Relaxed structures from a DFT study of these cases:
- MoCl5 adsorbed on a full inhibitor layer of acetylacetone (enol) (bound by Hacac + OH* → C5H7O2* + H2O; 3.3 per nm²) on amorphous HfO2 with 6.7 OH per nm²
- the reaction O-H* + MoCl5 → O-MoCl4* + HCl at a full inhibitor layer of acetylacetone (enol) (bound by Hacac + OH* → C5H7O2* + H2O; 3.3 per nm²) on amorphous HfO2 with 6.7 OH per nm²
- the reaction [C5H7O2]* + MoCl5 → Cl* + [C5H7O2]MoCl4* at a full inhibitor layer of acetylacetone (enol) (bound by Hacac + OH* → C5H7O2* + H2O; 3.3 per nm²) on amorphous HfO2 with 6.7 OH per nm²
- the reaction MoCl5 → MoCl4* + Cl* at a full inhibitor layer of acetylacetone (enol) (bound by Hacac + OH* → C5H7O2* + H2O; 3.3 per nm²) on amorphous HfO2 with 6.7 OH per nm²
- MoCl5 adsorbed on a full inhibitor layer of acetylacetone (enol) (bound by Hacac + OH* → C5H7O2* + H2O; 3.3 per nm²), less one molecule per cell, on amorphous HfO2 with 6.7 OH per nm²
- the reaction MoCl5 → MoCl4* + Cl* at a full inhibitor layer of acetylacetone (enol) (bound by Hacac + OH* → C5H7O2* + H2O; 3.3 per nm²), less one molecule per cell, on amorphous HfO2 with 6.7 OH per nm²
- the reaction O-H* + MoCl5 → O-MoCl4* + HCl at a full inhibitor layer of acetylacetone (enol) (bound by Hacac + OH* → C5H7O2* + H2O; 3.3 per nm²), less one molecule per cell, on amorphous HfO2 with 6.7 OH per nm²
- the reaction [C5H7O2]* + MoCl5 → Cl* + [C5H7O2]MoCl4* at a full inhibitor layer of acetylacetone (enol) (bound by Hacac + OH* → C5H7O2* + H2O; 3.3 per nm²), less one molecule per cell, on amorphous HfO2 with 6.7 OH per nm²

They can include metastable forms and reference structures, such as a clean host or a free molecule. Learned potentials proposed many of the starting structures, and made any amorphous part.

A slab (C15Cl5H32Hf28MoO66, net moment 2.2 μB), relaxed in r2SCAN+rVV10 with the first 49 atoms held:
147
Lattice="11.0452 0 0 -0.3012 10.8186 0 0 0 32.5" pbc="T T F"
H 3.936 6.808 6
O 4.147 7.473 6.655
H 0.503 1.544 7.021
H 2.618 3.776 7.005
O 1.034 0.885 7.479
O 1.971 3.436 7.627
H 6.892 8.544 7.691
O 1.544 9.102 7.869
O 9.528 8.735 8.066
Hf 3.057 7.979 8.209
H 4.377 10.627 8.22
O 2.018 6.307 8.3
O 4.565 9.685 8.312
O 6.901 8.257 8.61
Hf -0.088 9.996 8.559
O 10.165 4.413 8.75
Hf 2.333 1.742 8.914
O 4.261 1.958 8.916
Hf 1.026 4.792 8.981
H 6.879 6.044 8.958
O 9.872 0.572 9.287
O 6.962 5.309 9.578
O 7.571 2.533 9.751
Hf 8.725 8.243 9.782
O 1.72 0.124 9.932
Hf 5.617 9.168 10.042
O 1.548 3.061 10.13
Hf 8.717 4.309 10.109
O 3.958 7.954 10.117
Hf 5.618 2.347 10.356
O 9.403 6.454 10.389
O 10.53 9.066 10.431
O 5.564 0.263 10.567
Hf 8.797 1.012 10.78
O 7.66 9.826 10.836
O 0.983 5.385 10.872
O 5.046 4.194 10.951
O 6.887 7.56 10.973
O 9.74 2.813 11.216
Hf 6.206 5.764 11.69
O 1.466 8.172 11.661
Hf 0.733 10.249 11.7
Hf -0.152 6.857 11.828
Hf 0.517 3.438 11.92
O 7.726 4.499 11.956
O 4.279 2.079 12.061
O 6.846 1.814 12.203
Hf 3.387 7.977 12.179
O 5.192 9.052 12.168
O 10.04 0.223 12.245
O 0.955 1.443 12.339
O 4.183 6.141 12.362
O 10.283 5.043 12.58
O 2.795 10.213 12.585
Hf 5.164 0.32 12.678
O 9.408 8.142 12.75
Hf 7.356 8.655 12.755
Hf 4.049 3.946 12.875
O 2.058 3.955 13.187
O 6.808 6.841 13.482
O 6.704 10.444 13.482
Hf 7.447 3.184 13.593
O 5.806 4.318 13.637
O 0.44 9.906 13.708
O 0.387 6.883 13.864
Hf 10.778 1.07 14.08
O -0.056 3.14 14.11
O 3.062 8.128 14.244
O 8.853 1.733 14.256
O 4.451 0.15 14.636
Hf 10.266 5.103 14.565
Hf 10.142 8.598 14.696
Hf 2.263 10.113 14.713
O 3.807 2.781 14.809
O 8.295 4.749 14.772
O 7.943 8.715 14.812
O 1.624 1.168 14.974
O 6.557 1.862 15.016
Hf 7.896 0.148 15.135
O 3.32 5.372 15.065
H 5.009 6.884 15.124
Hf 1.846 3.256 15.199
Hf 1.86 6.851 15.315
Hf 7.547 6.664 15.437
O 9.61 10.493 15.385
O 9.585 6.833 15.594
O 0.856 5.067 15.715
O 0.988 8.646 15.794
O 5.476 6.647 15.944
Hf 4.911 1.608 16.047
O 5.558 3.667 16.703
O 6.238 10.801 16.661
H 6.497 3.905 16.814
Hf 4.203 5.155 16.784
O 3.229 0.083 16.857
Cl -0.019 2.531 17.057
O 2.877 3.526 17.133
H 6.138 9.965 17.129
O 7.536 5.358 17.2
O 2.711 6.662 17.24
O 7.65 8.017 17.219
H 0.332 10.705 17.43
H 2.215 3.441 17.833
H 5.26 8.063 17.773
H 1.047 9.19 17.926
C 2.653 0.062 18.023
H 2.409 6.979 18.093
O 5.098 1.623 18.193
C 1.009 10.254 18.161
C 8.276 7.867 18.317
H 9.378 9.676 18.348
C 8.09 5.429 18.352
H 8.955 3.52 18.589
O 4.728 5.765 18.792
C 5.087 8.127 18.845
C 8.553 6.628 18.9
H 4.101 8.576 19.016
C 8.693 9.133 19.006
H 7.253 3.609 19.052
C 8.208 4.142 19.097
H 7.831 9.79 19.146
C 3.232 0.591 19.173
C 4.437 1.303 19.219
H 0.617 10.414 19.163
H 5.813 8.777 19.331
C 5.067 6.772 19.472
H 9.058 6.596 19.854
H 9.18 8.951 19.962
H 2.693 0.457 20.099
H 8.516 4.288 20.13
Cl 1.611 3.378 20.31
C 4.985 1.773 20.532
H 6.056 1.567 20.572
H 4.858 2.859 20.585
Cl 1.95 7.232 20.745
C 5.392 6.663 20.853
H 6.057 7.413 21.26
H 4.479 1.32 21.382
O 3.824 5.004 21.407
Mo 1.81 5.154 21.663
C 4.811 5.79 21.74
Cl 10.551 5.376 21.875
C 5.245 5.763 23.172
H 6.185 6.292 23.309
H 5.354 4.727 23.495
H 4.481 6.212 23.811
Cl 2.02 4.769 23.868

A slab (C15Cl5H32Hf28MoO66, net moment 1 μB), relaxed in r2SCAN+rVV10 with the first 49 atoms held:
147
Lattice="11.0452 0 0 -0.3012 10.8186 0 0 0 32.5" pbc="T T F"
H 3.936 6.808 6
O 4.147 7.473 6.655
H 0.503 1.544 7.021
H 2.618 3.776 7.005
O 1.034 0.885 7.479
O 1.971 3.436 7.627
H 6.892 8.544 7.691
O 1.544 9.102 7.869
O 9.528 8.735 8.066
Hf 3.057 7.979 8.209
H 4.377 10.627 8.22
O 2.018 6.307 8.3
O 4.565 9.685 8.312
O 6.901 8.257 8.61
Hf -0.088 9.996 8.559
O 10.165 4.413 8.75
Hf 2.333 1.742 8.914
O 4.261 1.958 8.916
Hf 1.026 4.792 8.981
H 6.879 6.044 8.958
O 9.872 0.572 9.287
O 6.962 5.309 9.578
O 7.571 2.533 9.751
Hf 8.725 8.243 9.782
O 1.72 0.124 9.932
Hf 5.617 9.168 10.042
O 1.548 3.061 10.13
Hf 8.717 4.309 10.109
O 3.958 7.954 10.117
Hf 5.618 2.347 10.356
O 9.403 6.454 10.389
O 10.53 9.066 10.431
O 5.564 0.263 10.567
Hf 8.797 1.012 10.78
O 7.66 9.826 10.836
O 0.983 5.385 10.872
O 5.046 4.194 10.951
O 6.887 7.56 10.973
O 9.74 2.813 11.216
Hf 6.206 5.764 11.69
O 1.466 8.172 11.661
Hf 0.733 10.249 11.7
Hf -0.152 6.857 11.828
Hf 0.517 3.438 11.92
O 7.726 4.499 11.956
O 4.279 2.079 12.061
O 6.846 1.814 12.203
Hf 3.387 7.977 12.179
O 5.192 9.052 12.168
O 10.014 0.178 12.239
O 0.95 1.438 12.322
O 4.181 6.126 12.32
O 10.282 5.045 12.572
O 2.81 10.2 12.591
Hf 5.156 0.324 12.681
Hf 4.014 4.028 12.8
O 9.408 8.112 12.753
Hf 7.357 8.643 12.751
O 2.094 3.718 13.228
O 6.774 6.822 13.478
O 6.699 10.424 13.467
Hf 7.43 3.147 13.612
O 5.724 4.191 13.701
O 0.456 9.888 13.705
O 0.394 6.861 13.861
Hf 10.769 1.057 14.033
O 10.953 3.142 14.075
O 8.846 1.703 14.196
O 3.094 8.119 14.237
O 4.425 0.212 14.642
Hf 10.239 5.096 14.559
Hf 10.161 8.566 14.692
Hf 2.262 10.101 14.721
O 8.259 4.747 14.758
O 3.291 5.286 14.824
O 7.942 8.687 14.805
O 1.603 1.149 15
O 6.588 1.788 15.034
Hf 7.925 0.112 15.103
H 5.016 6.666 15.102
Hf 1.748 3.206 15.287
Hf 1.916 6.806 15.293
O 3.785 2.849 15.422
Hf 7.525 6.639 15.445
O 9.627 10.463 15.356
O 9.568 6.818 15.602
O 0.819 5.062 15.717
O 1.019 8.604 15.783
O 5.481 6.381 15.908
Hf 5.036 1.449 16.196
Hf 4.191 4.765 16.527
O 6.283 10.65 16.638
O 3.263 0.01 16.892
Cl 10.698 2.497 16.869
O 5.72 3.468 16.864
H 6.278 9.773 17.044
H 6.604 3.798 17.093
O 2.881 6.506 17.103
O 7.503 8.013 17.208
O 2.521 3.737 17.293
O 7.631 5.35 17.255
H 0.663 0.013 17.406
H 1.838 4.171 17.819
H 5.124 7.711 17.811
H 0.925 9.239 17.864
H 2.453 6.48 17.969
C 0.975 10.295 18.137
C 2.375 10.789 18.054
O 5.201 1.377 18.32
C 8.168 7.952 18.296
H 9.142 9.836 18.259
C 8.172 5.507 18.398
H 9.019 3.588 18.659
O 4.72 5.297 18.667
C 8.553 6.757 18.905
C 4.954 7.681 18.883
C 8.497 9.268 18.937
H 3.967 8.111 19.093
H 7.59 9.866 19.062
H 0.573 10.454 19.136
C 3.299 0.358 19.24
C 8.36 4.267 19.21
C 4.552 0.968 19.327
H 7.394 3.764 19.319
C 4.943 6.278 19.393
H 5.683 8.282 19.427
H 9.087 6.795 19.844
Cl 0.709 2.78 19.879
H 9.001 9.153 19.895
Cl 1.473 6.012 20.058
H 2.754 0.196 20.16
H 8.784 4.471 20.191
H 6.139 0.626 20.686
C 5.203 1.192 20.657
H 5.468 2.247 20.749
C 5.143 6.119 20.821
O 3.668 4.311 21.099
Mo 1.817 4.019 21.348
H 5.733 6.875 21.324
H 4.569 0.9 21.49
C 4.504 5.221 21.608
Cl 2.296 2.181 22.715
Cl 0.474 4.871 22.941
C 4.617 5.198 23.094
H 4.861 4.188 23.429
H 5.37 5.898 23.446
H 3.654 5.457 23.548

A slab (C15H32Hf28O66), relaxed in r2SCAN+rVV10 with the first 49 atoms held:
141
Lattice="11.0452 0 0 -0.3012 10.8186 0 0 0 30" pbc="T T F"
H 3.936 6.808 6
O 4.147 7.473 6.655
H 0.503 1.544 7.021
H 2.618 3.776 7.005
O 1.034 0.885 7.479
O 1.971 3.436 7.627
H 6.892 8.544 7.691
O 1.544 9.102 7.87
O 9.528 8.735 8.066
Hf 3.057 7.979 8.209
H 4.377 10.627 8.22
O 2.018 6.307 8.3
O 4.565 9.685 8.312
O 6.901 8.257 8.61
Hf -0.088 9.996 8.559
O 10.165 4.413 8.75
Hf 2.333 1.742 8.914
O 4.261 1.958 8.916
Hf 1.026 4.792 8.981
H 6.879 6.044 8.958
O 9.872 0.572 9.287
O 6.962 5.309 9.578
O 7.571 2.533 9.751
Hf 8.725 8.243 9.782
O 1.72 0.124 9.932
Hf 5.617 9.168 10.042
O 1.548 3.061 10.13
Hf 8.717 4.309 10.109
O 3.958 7.954 10.117
Hf 5.618 2.347 10.356
O 9.403 6.454 10.389
O 10.53 9.066 10.431
O 5.564 0.263 10.567
Hf 8.797 1.012 10.78
O 7.66 9.826 10.836
O 0.983 5.385 10.872
O 5.046 4.194 10.951
O 6.887 7.56 10.973
O 9.74 2.813 11.216
Hf 6.206 5.764 11.69
O 1.466 8.172 11.661
Hf 0.733 10.249 11.7
Hf -0.152 6.857 11.828
Hf 0.517 3.438 11.92
O 7.726 4.499 11.956
O 4.279 2.079 12.061
O 6.846 1.814 12.203
Hf 3.387 7.977 12.179
O 5.192 9.052 12.168
O 9.977 0.18 12.259
O 1.014 1.497 12.361
O 4.185 6.155 12.38
O 10.288 5.044 12.597
O 2.796 10.203 12.607
Hf 5.131 0.315 12.682
Hf 7.366 8.684 12.747
Hf 4.056 3.937 12.821
O 9.417 8.115 12.773
O 2.066 4.099 13.157
O 6.808 6.869 13.479
O 6.666 10.458 13.494
Hf 7.424 3.198 13.587
O 5.798 4.372 13.599
O 0.441 9.923 13.721
O 0.396 6.862 13.906
Hf 10.762 1.083 13.984
O -0.037 3.156 14.185
O 8.847 1.781 14.276
O 3.003 8.111 14.261
O 3.846 2.77 14.613
Hf 10.257 5.14 14.58
O 4.41 0.169 14.665
Hf 10.123 8.622 14.708
Hf 2.232 10.117 14.739
O 8.29 4.768 14.762
O 7.941 8.749 14.818
H 5.049 6.308 15.046
Hf 7.871 0.187 15.123
O 1.531 1.222 15.1
O 6.527 1.928 15.055
Hf 1.923 3.324 15.062
O 3.222 5.253 15.301
Hf 7.503 6.677 15.428
Hf 1.863 6.845 15.367
O 9.6 10.54 15.395
O 9.556 6.863 15.613
O 0.787 4.98 15.841
O 0.965 8.651 15.836
O 5.479 6.352 15.919
Hf 4.831 1.675 16.041
O 6.219 10.809 16.645
H 6.475 3.931 16.786
O 3.165 0.061 16.883
O 3.051 3.102 16.927
O 5.545 3.664 16.869
H 6.071 9.916 16.98
Hf 4.136 5.118 17.063
H 0.511 0.14 17.237
O 7.704 5.337 17.208
O 7.431 8.002 17.21
O 2.771 6.824 17.264
H 2.678 2.925 17.8
H 0.76 9.442 17.86
C 2.495 0.205 17.978
H 2.626 7.401 18.015
C 0.794 10.517 18.051
O 5.077 1.511 18.236
C 8.16 7.955 18.25
H 9.152 9.817 18.189
C 8.28 5.514 18.322
H 9.353 3.701 18.59
O 5.162 6.271 18.626
C 8.637 6.772 18.822
O 3.115 4.576 18.945
C 8.49 9.28 18.876
H 7.589 9.889 18.972
H 0.342 10.756 19.012
C 3.014 0.822 19.119
H 7.679 3.639 19.12
C 8.573 4.268 19.107
C 4.308 1.365 19.216
H 5.479 8.786 19.412
C 4.702 6.836 19.661
H 9.201 6.828 19.743
H 8.985 9.18 19.841
H 2.396 0.821 20.006
C 2.833 5.278 19.969
H 8.898 4.478 20.124
H 0.785 4.783 20.161
C 5.469 8.012 20.185
C 3.533 6.427 20.331
H 6.507 7.719 20.352
C 4.829 1.827 20.548
H 4.995 2.906 20.498
H 5.799 1.361 20.733
C 1.679 4.788 20.791
H 1.863 3.753 21.088
H 5.04 8.418 21.099
H 3.226 6.967 21.216
H 4.15 1.6 21.369
H 1.5 5.399 21.673
